First-principles data

Within transition-state theory on rev-vdW-DF2//r2SCAN+rVV10, tetrakis(dimethylamido)hafnium adsorbed on a full inhibitor layer of acetic acid (bound by AcOH → C2H3O2* + H*; 3.2 per nm²), less one molecule per cell, on bare C54-TiSi2(001) (1.57 nm² cell) (remark: not checked against measurements; the slab has a lower form; with estimated vibrations) is found to have an Arrhenius desorption activation energy of the intact molecule at 250 °C of 1.92 eV, a 150 °C rate constant for desorption as the intact molecule, as log10(k/s⁻¹) of 1.3, a 250 °C rate constant for desorption as the intact molecule, as log10(k/s⁻¹) of 5.7 and a 350 °C rate constant for desorption as the intact molecule, as log10(k/s⁻¹) of 8.7.

Within rev-vdW-DF2//r2SCAN+rVV10, the reaction Si-H* + Hf(OiPr)4 → Si-OiPr* + HfH(OiPr)3 (Hf(OiPr)4 = tetraisopropoxohafnium) on Si(100) (2×1) reconstructed surface with every dimer atom capped by one H (2.36 nm² cell) (remark: r2SCAN+rVV10 missed its lab check on barriers) is found to have an activation energy from the adsorbed state of 0.91 eV and a transition-state level, with the zero of energy at the separated reactants of 0.18 eV.

Within ωB97M-V//r2SCAN+rVV10, dicarbonyl(cyclopentadienyl)(ethyl)ruthenium adsorbed on a full inhibitor layer of bis(dimethylamino)dimethylsilane (bound by SiMe2(NMe2)2 + H* → SiC4H12N* + C2H7N; 2.1 per nm²), less one molecule per cell, on OH-terminated amorphous SiO2 (4.1 OH nm⁻²) (1.45 nm² cell) (remark: not checked against measurements; one patch of a glass that a learned potential made; the reference layer relaxed to a lower form; the slab has a lower form) is found to have an E_ads of the molecule (negative = bound) of -0.84 eV.

The reaction [C4H7O2]* + Mo(CO)6 → [C4H7O2]Mo(CO)5* + CO at a full inhibitor layer of butanoic acid (bound by nPrCOOH → C4H7O2* + ½ H2; 5.6 per nm²), less one molecule per cell, on bare TiN(100) slab (1.78 nm² cell) was studied in optB88-vdW//r2SCAN+rVV10 (remark: not checked against measurements; a higher saddle may lie on the way; an unconfirmed saddle), where its transition-state level, with the zero of energy at the separated reactants equals 0.92 eV and its activation energy from the adsorbed state equals 1.47 eV.

Within r2SCAN+rVV10, the reaction [C6H6N]* + Hf(MeCp)2Me2 → Me* + [C6H6N]Hf(MeCp)2Me (Hf(MeCp)2Me2 = dimethylbis(methylcyclopentadienyl)hafnium) at a full inhibitor layer of aniline (bound by aniline → C6H6N* + ½ H2; 5.4 per nm²) on Cu(111) (clean surface) (1.48 nm² cell) (remark: not checked against measurements; a surface atom is drawn up, over an unknown barrier; the separated products may be too high) is found to have an E(separated products) − E(separated reactants) of 2.35 eV.

The reaction [C6H6N]* + MoCl5 → Cl* + [C6H6N]MoCl4 at a full inhibitor layer of aniline (bound by aniline + OH* → C6H6N* + H2O; 3.3 per nm²) on hydroxylated hexagonal La2O3(0001) (10.0 OH/nm²) (1.20 nm² cell) was studied in r2SCAN+rVV10 (remark: not checked against measurements; other bonds change too; the slab has a lower form; the surface has many forms, and lower ones may exist), where its adsorbed-product state energy with respect to the isolated reactants equals -3.05 eV and its E(separated products) − E(separated reactants) equals -2.01 eV.

Within transition-state theory on HSE06-D3(BJ)//r2SCAN+rVV10, the reaction [C4H9S]* + GaMe3 → Me* + [C4H9S]GaMe2 (GaMe3 = trimethylgallium) at a full inhibitor layer of butanethiol (bound by BuSH + OH* → C4H9S* + H2O; 3.3 per nm²) on OH-terminated amorphous HfO2 (6.7 OH nm⁻²) (1.19 nm² cell, gas at 10 Pa) (remark: not checked against measurements; from a constrained structure, not a true saddle; one patch of a glass that a learned potential made; the products lie above the transition state; with estimated vibrations) is found to have a log10 of the net turnover frequency in s⁻¹ at 150 °C, neglecting competing reactions of -6.1, a log10 of the net turnover frequency in s⁻¹ at 250 °C, neglecting competing reactions of -5.5 and a log10 of the net turnover frequency in s⁻¹ at 350 °C, neglecting competing reactions of -5.0.

Tetrakis(dimethylamido)hafnium adsorbed on a full inhibitor layer of aniline (bound by aniline → C6H6N* + ½ H2; 3.9 per nm²) on bare cubic TaN(100), distorted (1.54 nm² cell) was studied in rev-vdW-DF2//r2SCAN+rVV10 (remark: not checked against measurements; its electronic state is in doubt; the ideal slab's distortion is peculiar to this cell), where its E_ads of the molecule (negative = bound) equals -0.65 eV.

Within transition-state theory on optB88-vdW//r2SCAN+rVV10, the reaction Hf(NMe2)4 → C8H23HfN4* + H* (by C-H scission; Hf(NMe2)4 = tetrakis(dimethylamido)hafnium) at a full inhibitor layer of aniline (bound by aniline → C6H6N* + H*; 3.6 per nm²), less one molecule per cell, on pristine Si–Co–Si trilayer-terminated CoSi2(111) (1.10 nm² cell, gas at 10 Pa) (remark: not checked against measurements; an unconfirmed saddle; assumes that the H is carried off; with estimated vibrations) is found to have a log10 of the net turnover frequency in s⁻¹ at 150 °C, neglecting competing reactions of -7.8, a log10 of the net turnover frequency in s⁻¹ at 250 °C, neglecting competing reactions of -8.0 and a log10 of the net turnover frequency in s⁻¹ at 350 °C, neglecting competing reactions of -8.1.

Within optB88-vdW//r2SCAN+rVV10, MoF6 adsorbed on uncovered WC(0001) terminated by W (0.88 nm² cell) (remark: not checked against measurements) is found to have an E_ads of the molecule (negative = bound) of -2.65 eV.

The reaction [C4H9S]* + Si(OH)(OtBu)3 → OH* + [C4H9S]Si(OtBu)3 (Si(OH)(OtBu)3 = tris(tert-butoxy)(hydroxy)silane) at a full inhibitor layer of butanethiol (bound by BuSH → C4H9S* + ½ H2; 5.7 per nm²) on Ru(0001) (clean surface) (1.57 nm² cell, gas at 10 Pa) was studied in transition-state theory on r2SCAN+rVV10 (remark: not checked against measurements; a surface atom is drawn up, over an unknown barrier; an inhibitor lifts off the surface, over an unknown barrier; from a constrained structure, not a true saddle; its electronic state is in doubt; with estimated vibrations), where its log10(A / s⁻¹) for the reaction from the adsorbed state at 250 °C equals 13.5 and its log k (base 10, k in s⁻¹) for the surface reaction from the adsorbed state at 250 °C equals -65.5.

The reaction HfCl4 → HfCl3* + Cl* at a full inhibitor layer of (dimethylamino)trimethylsilane (bound by SiMe3(NMe2) → SiC5H14N* + ½ H2; 1.9 per nm²), less one molecule per cell, on Ir(111) (clean surface) (1.59 nm² cell, gas at 10 Pa) was studied in transition-state theory on rev-vdW-DF2//r2SCAN+rVV10 (remark: not checked against measurements; the product can fall back, so it assumes a further step that takes 1 s; with estimated vibrations), where its log10 of the net turnover frequency in s⁻¹ at 150 °C, neglecting competing reactions equals -2.9, its log10 of the net turnover frequency in s⁻¹ at 250 °C, neglecting competing reactions equals -2.2 and its log10 of the net turnover frequency in s⁻¹ at 350 °C, neglecting competing reactions equals -1.7.

Within transition-state theory on optB88-vdW//r2SCAN+rVV10, the reaction HfCpCl3 → C5H4Cl3Hf* + H* (by C-H scission; HfCpCl3 = trichloro(cyclopentadienyl)hafnium) at a full inhibitor layer of butanethiol (bound by BuSH → C4H9S* + ½ H2; 6.1 per nm²) on W(110) (clean surface) (1.48 nm² cell, gas at 10 Pa) (remark: not checked against measurements; from a constrained structure, not a true saddle; the final products' energy is unknown; the inhibitors move aside, over an unknown barrier; with estimated vibrations) is found to have a log10 of the net turnover frequency in s⁻¹ at 150 °C, neglecting competing reactions of -64.1, a log10 of the net turnover frequency in s⁻¹ at 250 °C, neglecting competing reactions of -52.2 and a log10 of the net turnover frequency in s⁻¹ at 350 °C, neglecting competing reactions of -44.1.

Within transition-state theory on HSE06-D3(BJ)//r2SCAN+rVV10, bis(ethylcyclopentadienyl)ruthenium adsorbed on a full inhibitor layer of pinacolborane (bound by HBpin + H* → BC6H12O2* + H2; 1.7 per nm²), less one molecule per cell, on amorphous Si3N4 film surface with NH2 and NH site densities of 4.3 and 4.3 nm⁻², respectively (1.16 nm² cell) (remark: not checked against measurements; one patch of a glass that a learned potential made; the slab has a lower form; with estimated vibrations) is found to have an Arrhenius desorption activation energy of the intact molecule at 250 °C of 1.13 eV, a 150 °C rate constant for desorption as the intact molecule, as log10(k/s⁻¹) of 4.7, a 250 °C rate constant for desorption as the intact molecule, as log10(k/s⁻¹) of 7.3 and a 350 °C rate constant for desorption as the intact molecule, as log10(k/s⁻¹) of 9.1.

Within HSE06-D3(BJ)//r2SCAN+rVV10, MoF6 adsorbed on wurtzite ZnO(0001) surface hydroxylated with 5.6 OH/nm² at bridging sites (1.08 nm² cell) (remark: not checked against measurements; includes a rearrangement of the surface; the polar slab has an unscreened field) is found to have an E_ads of the molecule (negative = bound) of -3.44 eV.

The reaction O-H* + Mo(MeCp)(CO)2(NO) → O-Mo(CO)2(NO)* + MeCpH (Mo(MeCp)(CO)2(NO) = dicarbonyl(methylcyclopentadienyl)(nitrosyl)molybdenum) on amorphous Ta2O5 with 4.7 OH per nm² (1.27 nm² cell, gas at 10 Pa) was studied in transition-state theory on r2SCAN+rVV10 (remark: this method missed its lab check on sticking probabilities; an upper limit; one patch of a glass that a learned potential made; the slab has a lower form), where its Arrhenius activation energy for reaction from the adsorbed state (250 °C) equals 1.14 eV, its log10(A / s⁻¹) for the reaction from the adsorbed state at 250 °C equals 13.2, its log k (base 10, k in s⁻¹) for the surface reaction from the adsorbed state at 250 °C equals 2.2 and its log10 of the reaction probability per impingement at T = 250 °C equals -5.2.

The reaction CoCp2 → C10H9Co* + H* (by C-H scission; CoCp2 = bis(cyclopentadienyl)cobalt) at a full inhibitor layer of acetic acid (bound by AcOH → C2H3O2* + ½ H2; 6.8 per nm²), less one molecule per cell, on bare Co(0001) (1.47 nm² cell) was studied in r2SCAN+rVV10 (remark: the inhibitors move aside, over an unknown barrier), where its Bader charge of the reacting Co atom at the transition state equals 0.05 e, its Bader charge of the reacting C atom at the transition state equals -0.30 e and its Bader charge of the reacting H atom at the transition state equals -0.01 e.

Within r2SCAN+rVV10, HfCl4 adsorbed on a full inhibitor layer of 3-hexyne (bound by hexyne + H* → C6H11*; 2.7 per nm²), less one molecule per cell, on amorphous WO3, OH coverage 4.1 nm⁻² (native WOx model) (1.46 nm² cell) (remark: one patch of a glass that a learned potential made; the adsorbed precursor has a lower state, perhaps behind a barrier) is found to have a shortest adsorbate–surface Cl–H distance (Cl of the adsorbate, H of the surface) of 1.95 Å, a shortest adsorbate–surface Hf–O distance (Hf of the adsorbate, O of the surface) of 2.22 Å, a h(Hf) of the precursor above the uppermost heavy atom of the unperturbed layer of -2.4 Å and a net molecular charge in the adsorbed state (Bader partitioning) of -0.03 e.

The reaction Ge-H* + MoOCl4 → Ge-Cl* + MoHOCl3 on Si0.5Ge0.5(100) with OH on the Si end and H on the Ge end of each dimer, placed on alternate sides of the row (1.22 nm² cell, gas at 10 Pa) was studied in transition-state theory on r2SCAN+rVV10 (remark: this method missed its lab check on sticking probabilities; an electron probably moves on adsorption; one random arrangement of the alloy; with estimated vibrations), where its log10(A / s⁻¹) for the reaction from the adsorbed state at 250 °C equals 11.9 and its log k (base 10, k in s⁻¹) for the surface reaction from the adsorbed state at 250 °C equals 1.5.

Within r2SCAN+rVV10, H2O adsorbed on a full inhibitor layer of acetylacetone (enol) (bound by Hacac → C5H7O2* + ½ H2; 2.4 per nm²) on Pt(111) (clean surface) (1.67 nm² cell) (remark: this method missed its lab check on layers' densities and losses) is found to have an E_ads of the molecule (negative = bound) of -0.46 eV.

Within transition-state theory on r2SCAN+rVV10, the reaction N-H* + Ru(EtCp)2 → N-Ru(EtCp)* + EtCpH (Ru(EtCp)2 = bis(ethylcyclopentadienyl)ruthenium) at a full inhibitor layer of (dimethylamino)trimethylsilane (bound by SiMe3(NMe2) + H* → SiC3H9* + C2H7N; 2.5 per nm²) on amorphous Si2N2O with surface coverages of 1.7 nm⁻² for NH2, 3.4 nm⁻² for OH and 3.4 nm⁻² for NH (1.18 nm² cell, gas at 10 Pa) (remark: not checked against measurements; a higher saddle may lie on the way; from a constrained structure, not a true saddle; its edge-sharing tetrahedra may be unusually reactive; one patch of a glass that a learned potential made; the slab has a lower form; with estimated vibrations) is found to have an Arrhenius activation energy for reaction from the adsorbed state (250 °C) of 3.37 eV, a log10(A / s⁻¹) for the reaction from the adsorbed state at 250 °C of 12.8, a log k (base 10, k in s⁻¹) for the surface reaction from the adsorbed state at 250 °C of -19.7, a log10 of the reverse rate constant in s⁻¹ at 250 °C of 10.0 and a log10 of the reaction probability per impingement at T = 250 °C of -32.5.

Within transition-state theory on rev-vdW-DF2//r2SCAN+rVV10, the reaction Ru(chd)(CO)3 → Ru(CO)3* + chd* (Ru(chd)(CO)3 = tricarbonyl(1,3-cyclohexadiene)ruthenium) on disordered RuO2 layer on Ru(0001), with 3.8 OH per nm² (a model of ruthenium's native oxide) (1.57 nm² cell, gas at 10 Pa) (remark: this method missed its lab check on sticking probabilities; a lower, reacted state exists; its electronic state is in doubt; one patch of a glass that a learned potential made; the saddle may be that of another motion; with estimated vibrations) is found to have a log k (base 10, k in s⁻¹) for the surface reaction from the adsorbed state at 250 °C of -4.3.

Within HSE06-D3(BJ)//r2SCAN+rVV10, the reaction Mo(PhEt)* + H2 → MoH(PhEt·H)* on AlN(0001), with NH2 on three in four of the top Al atoms and NH3 on the rest, carrying the product of Mo(PhEt)2 → Mo(PhEt)* + PhEt (1.00 nm² cell) (remark: not checked against measurements; a higher saddle may lie on the way; a lower path may exist; its electronic state is in doubt; the polar slab has an unscreened field; the precursor's own reaction is doubtful; the reference surface relaxed to a lower form) is found to have a transition-state level, with the zero of energy at the separated reactants of 0.67 eV.

Within r2SCAN+rVV10, H2 adsorbed on a full inhibitor layer of aniline (bound by aniline + OH* → C6H6N* + H2O; 2.7 per nm²) on amorphous MoO3 with 4.1 OH per nm² (a model of molybdenum's native oxide) (1.46 nm² cell) (remark: one patch of a glass that a learned potential made) is found to have a shortest adsorbate–surface H–C distance (H of the adsorbate, C of the surface) of 2.94 Å and a net molecular charge in the adsorbed state (Bader partitioning) of -0.01 e.